First-principles data

1. Al-terminated D022 Al3Nb(101) with a flat, clean surface, cut with its top layer 0.88 Å above the next (Nb) layer, primitive surface cell: DFT (r2SCAN) first-to-second-layer spacing relaxation, Δd<sub>12</sub> (contraction negative) -10.4 %